Computed values

orthorhombic K2NiP2O7 [P21212] by r2SCAN meta-GGA → largest spin moment on one atom 1.700 μB
CoVS2Br2, freestanding sheet, biaxial in-plane strain ε = +2.25% by PBE+U → largest spin moment on one atom 1.714 μB
rhombohedral CaTi4O8 [R-3m] by optB88-vdW → largest spin moment on one atom 0.454 μB
orthorhombic CsPtNiF6 [Imma] by PBE+U → largest spin moment on one atom 1.840 μB
BaSrReSnO6 [P3m1] by DFT (PBEsol) → largest spin moment on one atom 0.342 μB
orthorhombic CuAlSn2O6 [Pmm2] by r2SCAN meta-GGA → largest spin moment on one atom 0.126 μB
rhombohedral ScBi2FeO6 [R3] by SCAN (remark: not the ground state) → largest spin moment on one atom 4.100 μB
C14 TaMn2 by revTPSS (remark: doubtful) → largest spin moment on one atom 0.871 μB
tetragonal ZrRuN2 [P4/mmm], fixed ZrCrN2 cell by HSE06 hybrid DFT → largest spin moment on one atom 0.238 μB
rhodochrosite (manganese carbonate) [R-3c] by r2SCAN meta-GGA (remark: not the ground state) → largest spin moment on one atom 4.487 μB; vs experimental value: ordered moment 5 μB (calcite, for Mn)
Cd3MnAs2I2 [P3m1] by DFT (PBE) → largest spin moment on one atom 4.113 μB
BaSrMn2O6 [P-6m2], spins alternating (0001) planes by MS2 → largest spin moment on one atom 2.539 μB